Computed values

## In5NP3As (space group Imm2)
DFT-r2SCAN results
longest distance from N to its first shell of neighbours: 2.281 Å

## AlBN2 (space group Pmn21), -1.5% biaxial strain in the (001) plane
DFT-r2SCAN results
longest distance from N to its first shell of neighbours: 1.855 Å
strain normal to the (001) plane: 0.975 %